Calculated properties

According to ωB97X-D3(BJ), the gas-phase oxygen atom transfer reaction Ni(CO)3 + N2O → NiO(CO)3 + N2 (remark: a species has a lower, rearranged form) has an entropy change of the reaction at 298 K and 1 bar of 26.5 J/(mol K) and a ΣZPE(products) − ΣZPE(reactants) of -11.9 kJ mol⁻¹. At the HSE06 on r²SCAN+rVV10 geometries level, zinc blende Al0.67Sc0.33N with In on 16.7% of the cation sites (stress-free, one quasi-random Al24Sc16In8N48 cell) (remark: not checked against measurements) shows an energy relative to the wurtzite phase of 96.1 meV per formula unit.